Simulation summary

According to AM05, the Ca<sub>Mg</sub> defect in monoclinic Mg2 Mn1 O3 (C2/m) (1/8 substitution) has a total magnetic moment per cell of 0.000 μ_B and a largest on-site spin moment of 4.447 μ_B.

At the r²SCAN+rVV10 level, the As<sub>O</sub> defect in scheelite-type calcium molybdate (1/16 substitution) shows a total magnetic moment per cell of 1 μ_B and a largest on-site spin moment of 0.346 μ_B.

According to optB88-vdW, the H<sub>i</sub><sup>0</sup> defect in orthorhombic Mo1 Nb2 S8 Zr1 (Imm2) (periodic cell with 24 atoms) (remark: doubtful: a missing or small moment may come from starting with too little spin, or none) has a total magnetic moment per cell of 0.024 μ_B and a largest on-site spin moment of 0.006 μ_B.

According to HSE03, the V<sub>O</sub><sup>0</sup> defect (site 5 of 5) in hexagonal strontium hexaferrite (P6<sub>3</sub>/mmc) (periodic cell with 64 atoms) (remark: doubtful: the run may have ended in a false, metastable or unconverged electronic or spin state) has a total magnetic moment per cell of 114 μ_B and a largest on-site spin moment of 4.201 μ_B.

At the r2SCAN level, the V<sub>Zr</sub><sup>0</sup> defect in cubic Fe2 Si1 Zr1 (Fm-3m) (periodic cell with 32 atoms) (remark: doubtful: the moment doesn't fit the electron count, so bands are partly filled on this k-mesh) shows a total magnetic moment per cell of 21.33 μ_B and a largest on-site spin moment of 2.469 μ_B.

At the r2SCAN level, the As<sub>Ge</sub> defect in tetragonal copper cadmium germanium selenide (1/5 substitution) shows a total magnetic moment per cell of 0.926 μ_B and a largest on-site spin moment of 0.097 μ_B.

At the r²SCAN+D3(BJ)-ATM level, Ba substituting for Rb (site 2 of 2) in CsRb4I5 (R-3m) (1 in 12) (remark: doubtful: the moment doesn't fit the electron count, so bands are partly filled on this k-mesh) shows a total magnetic moment per cell of 0.780 μ_B and a largest on-site spin moment of 0.183 μ_B.

According to r2SCAN, the Rh<sub>Si</sub> defect in zinc silicate-II (1/6 substitution) has a total magnetic moment per cell of 1 μ_B and a largest on-site spin moment of 0.502 μ_B.